DFT results

formula & case & theory & remark & quadrupole coupling C_Q of ¹⁷O [MHz] \\
\hline
non-crystalline Ga$_{2}$O$_{3}$ & O atom (bonded to 3 Ga; 3.00 Å from the defect) at interstitial H (charge -1; as H on metal; nearest metals Ga at 1.7 Å, Ga at 1.9 Å, Ga at 2.8 Å, Ga at 3.2 Å and Ga at 3.3 Å) & HSE06 on r²SCAN geometries & such values missed their lab check; a learned potential made the glass; usually not the lowest form at this charge & 6.02 \\
amorphous Ga-Zn mixed oxide with a molar Ga-to-Zn ratio of 1:5 & O atom (bonded to 4 Zn; 2.93 Å from the defect) at an O vacancy (charge 0; the missing O was bonded to 4 Zn; nearest metals Zn at 1.3 Å, Zn at 1.7 Å, Zn at 1.8 Å, Zn at 2.9 Å and Zn at 3.5 Å) & LAK on r²SCAN geometries & such values missed their lab check; a learned potential made the glass & 1.02 \\
amorphous In-Zn mixed oxide with a molar In-to-Zn ratio of 5:1 & O atom (bonded to 2 In and 2 Zn at 1.89 to 2.45 Å), defect-free, quenched sample 6 & LAK on r²SCAN geometries & such values missed their lab check; a learned potential made the glass & 3.05 \\
amorphous In-Ga-Zn oxide (In:Ga:Zn = 3:2:1) & O atom (bonded to 1 In, 1 Ga and 1 Zn; 2.65 Å from the defect) at interstitial H (charge -1; as a hydroxyl; nearest metals Ga at 2.3 Å, In at 2.5 Å, Ga at 2.5 Å, In at 2.6 Å and In at 2.9 Å) & LAK on r²SCAN geometries & such values missed their lab check; a learned potential made the glass; metals trap two of the electrons, and in HSE06 such forms are almost never as stable as charge +1; includes a lasting rearrangement of the glass & 3.99 \\